Computed values

Manganese impurity atoms dissolved in AlOs (No. 221) (chemical potentials bounded by the elemental phases or spontaneous vacancy formation, competing compounds not considered) was studied in PBEsol on r²SCAN geometries (remark: the same calculation in r2SCAN missed its lab check; this route is in doubt), where its activation energy for Os-vacancy-mediated diffusion at equilibrium under Os-rich conditions, referenced to the most stable site equals 4.56 eV and its equilibrium E<sub>a</sub> for Os-vacancy-assisted diffusion from the ground-state site, Al-rich equals 3.63 eV.